Calculated properties

hybrid DFT (HSE06) gives elpasolite cesium sodium yttrium fluoride (Fm-3m) a calculated direct band gap of 9.130 eV.

Stillinger-Weber (force field) predicts that CdZn4Se2Te3 (R3m) (-1% uniaxial strain along [1-100]) (remark: without LO-TO splitting) has a highest Γ-point phonon frequency of 314 cm-1.

DFT (PBEsol) predicts that Hf3TiGe2 (Fmm2) has a v_L (polycrystal) of 4.926 km s⁻¹, a speed of sound (shear waves, polycrystal) of 2.957 km s⁻¹ and a Debye temperature from elastic wave velocities of 370.9 K.

MACE-MPA-0 (machine-learned potential) predicts that Zr2MnZn3 (R-3m) has an E_form of -0.2 eV atom⁻¹.

DFT (PBEsol) gives Zr2MnFeRu4 (I4/mmm) a speed of sound (shear waves, polycrystal) of 3.134 km s⁻¹ and a Debye temperature from elastic wave velocities of 424.2 K.

PBEsol+DMFT gives C15 Laves phase TaV2 (-3% [110] uniaxial strain) a calculated band-gap energy of 0.0 eV. In the lab, unstrained TaV2 (C-15, Fd-3m) shows a band gap of 0 eV (a metal, no gap).

B3PW91 gives Cd3Hg3S4Se2 (P3m1) a calculated band-gap energy of 0.9 eV.

hybrid DFT (HSE06) predicts that MoCr5 (C2/m) has a calculated band-gap energy of 0.0 eV.

hybrid DFT (HSE06) gives NbPt (P4/nmm) a volume of 16 Å3/atom.

hybrid DFT (HSE06) predicts that MgHg2Zn3Te6 (P3m1) (uniaxial strain ∥ [0001]: -3.6%, transverse dimensions constant) has a mean NN distance of 2.678 Å, a minimum first-shell coordination distance d_min of Hg of 2.769 Å and a longest Hg bond length in the first coordination shell of 2.777 Å.

optB86b-vdW predicts that CaAuGa6 (P4/mmm) has a near-Fermi-level density of states (DOS, window half-width ≈ 0.2 eV) of 0.268 states/eV per atom.

hybrid DFT (HSE06) gives CePdSb (P63/mmc) a near-Fermi-level density of states (DOS, window half-width ≈ 0.2 eV) of 0.255 states/eV per atom, a spin polarisation near the Fermi level of 67.17 % and a largest local magnetic moment (spin contribution) of 1.013 Bohr magnetons. Experimentally, CePdSb (phase not stated) has an ordered moment of 0.9 μB (for Ce, low temperature).